1. reaction CoCp2* → Co(Cp)* + (Cp)* on Al/Co-terminated CoAl(110): harmonic transition-state theory on rev-vdW-DF2 (remark: this method missed its lab check on barriers; the saddle has no imaginary mode on a rigid slab; DFT didn't follow the whole path) log10 of the reverse rate constant in s⁻¹ at 300 °C, per site at unit coverages -8.6, log10 of the reaction probability per incident gas molecule at 300 °C -2.1
2. 4H-silicon carbide (space group P6_3mc, No. 186), Zr_Si defect, 4H, Si(k) site, neutral charge state, defect concentration 1×10²⁰ cm⁻³, directionally averaged: r2SCAN + T-matrix and Boltzmann transport (remark: this method missed its lab check) lattice thermal conductivity at 300 K with defect scattering from the mass difference only 198 W/(m K), κ_L (300 K, defect IFC perturbation only) 232 W/(m K)
3. the gas-phase reaction [Al(OMe)3]2 → 2 Al(OMe)3: a collision-limit estimate on ωB97M(2)//PBE0-D3(BJ) (remark: not checked against measurements) upper limit of log10 k∞ (k∞ in s⁻¹) at 200 °C -9.4, upper limit of log10 k∞ (k∞ in s⁻¹) at 300 °C -4.4, upper limit of log10 k∞ (k∞ in s⁻¹) at 400 °C -0.9
4. antiparallel bilayer of PtS2 on H-MoTe2 sliding from AbA BaC to AbA CbA stacking, stacking sequence read from the bottom up, capital letters denote anions, lattice-matched by strain: rev-vdW-DF2 (remark: not checked against measurements) lattice constant a 3.535 Å, change in the electrostatic potential step (top vacuum minus bottom vacuum) -73.3 mV, switchable out-of-plane polarization P_2D (half the absolute change in dipole per area) 0.324 pC/m
5. amorphous mixed oxide of indium, gallium and zinc in the atomic proportions 2:1:3, In atom (bonded to 6 O; 3.63 Å from the defect) at an O vacancy holding two H (charge +2; as one H on metal and a hydroxyl; the missing O was bonded to 1 In and 2 Zn; nearest metals Zn at 1.9 Å, In at 2.2 Å, Zn at 2.4 Å, In at 3.1 Å and Zn at 3.6 Å): HSE06 on r2SCAN geometries (remark: such values missed their lab check, which had only other elements; a learned potential made the glass) C_Q(¹¹⁵In) -174 MHz
6. 3C-gallium phosphide, V_P–V_Ga pair, charge -1, spin 1/2, about Cs symmetry, nucleus: P with 4 Ga at 2.36 to 2.37 Å, 5.84 Å from the atom with the most spin, mean of 2 alike: HSE06 (remark: this charge is never the stable one; the isotropic part lacks core polarization) ³¹P principal hyperfine coupling constant (smallest in magnitude) 20.7 MHz, median-magnitude eigenvalue of A(³¹P) 21.1 MHz, ³¹P A-tensor principal component of greatest magnitude 28.7 MHz
7. p(2×2) asymmetric-dimer reconstruction of clean Si(100), N atom (in NH2; bonded to 2 H, and to Si of the surface; one of 2 alike) of reacted N2H4 (split into 2 × NH2 (on Si)), 0.85 nm⁻² coverage: PBEsol ΔSCF on r2SCAN+rVV10 geometries (remark: not checked against measurements; other products may be lower) N 1s core-level shift (CLS) from the line of N with bonds to 2 H and to N in gas-phase N2H4 -2.78 eV
8. amorphous SiO2 surface bearing 4.1 OH groups per nm², bis(ethylcyclopentadienyl)ruthenium adsorbed on a full inhibitor layer of pivalic acid (bound by tBuCOOH + OH* → C5H9O2* + H2O; 2.8 per nm²), less one molecule per cell,, A = 1.45 nm², P = 10 Pa: transition-state theory on ωB97M-V//r2SCAN+rVV10 (remark: not checked against measurements; one patch of a glass that a learned potential made; the slab has a lower form; with estimated vibrations) log10 θ_eq of the intact molecule at 250 °C, neglecting reactions -4.8
9. polar orthorhombic (Pca21) HfO2 with Zr on 75% of the cation sites, zero stress, one Zr24Hf8O64 SQS supercell, coherent switching, oxygen moving across the cation planes, Pbcm pathway: r2SCAN+rVV10 saddle-point volume per cation site 32.84 Å3, theoretical band-gap energy (at the transition state) 4.57 eV
10. (001) rs-MgO/rs-CaO SL, P4/nmm phase, stress-free 2/2 cation-layer sequence, a ≤ b along the pseudocubic axes: PBEsol on r2SCAN+rVV10 geometries (remark: not checked against measurements) mean Mg Born charge Z* parallel to a 2.07 e, bb component of the Born effective charge tensor averaged over Mg sites 2.07 e, avg. Mg Born effective charge (BEC, cc component) 2.07 e, mean Ca Born charge Z* parallel to a 2.39 e, bb component of the Born effective charge tensor averaged over Ca sites 2.39 e, avg. Ca Born effective charge (BEC, cc component) 2.24 e
11. silver (Ag) (space group Fm-3m, No. 225), Ga-In complex formed by replacing two Ag atoms with one Ga and one In, 108-site cell, d_pair = 4.14 Å, site-to-site distance 4.11 Å, 4 host neighbors in common: PBEsol on rescaled r2SCAN geometries (remark: the same calculation in r2SCAN missed its lab check on indium's pairs in Cu and Ag; may not be converged with the k-mesh) binding energy of the complex (positive if association is favoured) -0.050 eV
12. amorphous InGaZnO4 with a low mass density of 4.75 g cm⁻³, Zn atom (bonded to 4 O; 3.99 Å from the defect) at an O vacancy (charge +2; the missing O was bonded to 2 In and 1 Ga; nearest metals In at 2.1 Å, In at 2.3 Å, Ga at 2.7 Å, Ga at 3.3 Å and Ga at 3.9 Å): r2SCAN (remark: such values missed their lab check; a learned potential made the glass) electric quadrupole interaction constant C_Q(⁶⁷Zn) 22.5 MHz, quadrupole asymmetry parameter η 0.64
13. amorphous Al2O3 surface bearing 7.2 OH groups per nm², reaction AlMe3 → AlMe2* + Me* (AlMe3 = trimethylaluminium) at a full inhibitor layer of (dimethylamino)trimethylsilane (bound by SiMe3(NMe2) + H* → SiC3H9* + C2H7N; 2.7 per nm²), less one molecule per cell,, in-plane cell area 1.11 nm²: ωB97M-V//r2SCAN+rVV10 (remark: not checked against measurements; one patch of a glass that a learned potential made; the slab has a lower form) E(adsorbed products) − E(separated reactants) -0.10 eV
14. Al(EtCp) adsorbed on Al/Ir-terminated IrAl(110): RPBE//rev-vdW-DF2 (remark: the same calculation in rev-vdW-DF2 missed its lab check on binding energies) Gibbs adsorption energy within the harmonic approximation at 200 °C and 10 Pa -1.20 eV, Gibbs adsorption energy within the harmonic approximation at 300 °C and 10 Pa -0.92 eV, Gibbs adsorption energy within the harmonic approximation at 400 °C and 10 Pa -0.64 eV
15. W interstitial within a freestanding 2H-WS2 monolayer: r2SCAN+rVV10 (remark: the same atoms are lower as another defect; not checked against measurements) binding energy of the free neutral atom to the sheet (positive if bound) 2.56 eV
16. t-HfO2 (112) slab in vacuum (P42/nmc, 8 cation layers), hkl in the 3.6 × 3.6 × 5.2 Å cell setting, 1×2 surface supercell, pristine surfaces: one-shot HSE06 on r2SCAN+rVV10 orbitals and geometries (remark: not checked against measurements; it may have no barrier to the lower form; only metastable; the k-mesh can miss a band edge) bulk-referenced electron affinity (average of the two surfaces) 1.56 eV
17. the aqueous equilibrium [Sn(H2O)5]²⁺ + Cl⁻ ⇌ [SnCl(H2O)3]⁺ + 2 H2O: PBE0-D3(BJ)/SMD//B3LYP-D4 with 12 explicit outer waters (remark: the same calculation in ωB97M-V/SMD missed its lab check; the method's mean absolute error on like measurements is 2.2 log units) decadic logarithm of the complexation constant at 25 °C -0.7
18. Pca2₁ HfO2 with Zr on 75% of cation sites, the dopants filling neighbouring cation planes one after another along b, variable-cell relaxation to zero stress, Zr24Hf8O64 supercell: HSE06 theoretical band-gap energy (counting any defect levels) 5.66 eV
19. clean (100) surface of TiN, reaction MoO2Br2 → MoO2Br* + Br* at a full inhibitor layer of acetylacetone (enol) (bound by Hacac → C5H7O2* + ½ H2; 3.4 per nm²), A = 1.78 nm², P = 10 Pa: transition-state theory on rev-vdW-DF2//r2SCAN+rVV10 (remark: not checked against measurements; from a constrained structure, not a true saddle; its electronic state is in doubt; the adsorbed precursor is ionized, so this holds only at about one per cell; with estimated vibrations) Arrhenius activation energy of the reaction from the adsorbed state at 400 °C 1.13 eV, log10(k/s⁻¹) from the adsorbed state at 400 °C 2.6, lg(r_f / s⁻¹) per site, reverse reaction excluded, T = 400 °C -4.5
20. zinc-blende indium phosphide, vacancy-mediated Ga diffusion on the In sublattice, path: the lowest for long-range travel, charge -3: PBEsol (remark: the same calculation in r2SCAN missed its lab check) pressure derivative of the migration barrier, dE_m/dP 0.0 Å3, lowest slope of migration energy vs. tensile biaxial strain in the (001) plane among hop orientations -48 meV/%, biaxial strain sensitivity of the activation energy for migration, (001) plane, tension positive, signed maximum over orientations 95 meV/%, smallest signed change in migration barrier per unit tensile strain over all orientations, uniaxial stress along [110] -25 meV/%, largest (most positive) strain coefficient of the migration energy among orientations, under uniaxial tension along [110] 57 meV/%
21. copper at the Σ5 (310)[001] symmetric tilt grain boundary in fcc aluminum, area per solute atom of 1.01 nm²: r2SCAN (remark: not checked against measurements) solute segregation energy at the fracture surface, lowest-energy site of both surfaces, relative to a substitutional site in bulk Al (negative means attraction to the surface) -0.15 eV
22. aqueous cleavage of the B-O bond of B(OH)2-OSi(OH)3 (a cluster model of borosilicate glass) by NH2OH (by its O), explicit solvation by 3 further H2O, 1 mol dm⁻³ etchant, by an associative mechanism: ωB97M-V/SMD//B3LYP-D4 (remark: this method missed its lab check) relative Gibbs energy of the post-reaction complex (25 °C, separated reactants as zero) 10.0 kJ mol⁻¹
23. NH2O⁻-mediated Si–N bond breaking in the SiF3-N(SiH3)2 cluster model of silicon nitride in water, explicit solvation by 3 further H2O, 1 mol dm⁻³ etchant, by an associative mechanism: LC-ωPBE-D3(BJ)/SMD//B3LYP-D4 (remark: this method missed its lab check) Gibbs free energy of TS4 (Si–O bond formation) relative to the separated reactants at 25 °C -42.9 kJ mol⁻¹, ΔG of adduct intermediate IM4 with respect to the separate reactants at 25 °C -66.4 kJ mol⁻¹, free energy of the fifth transition state (hydrogen transfer) with respect to the isolated reactants at 25 °C -56.0 kJ mol⁻¹, free energy of intermediate 5 (adduct) at 25 °C with respect to the separated reactants -68.6 kJ mol⁻¹, relative Gibbs energy of the post-reaction complex (25 °C, separated reactants as zero) -91.6 kJ mol⁻¹
24. tungsten carbide (WC) (space group P-6m2, No. 187), free-standing (10-10) nanofilm (thickness 1.77 nm), 14-atomic-layer slab, asymmetrically terminated, topmost layer C: PBEsol on rescaled r2SCAN geometries (remark: not checked against measurements) excess energy with respect to bulk at 0 K 0.293 eV per atom, excess energy per unit nominal surface area at 0 K 4.01 J/m^2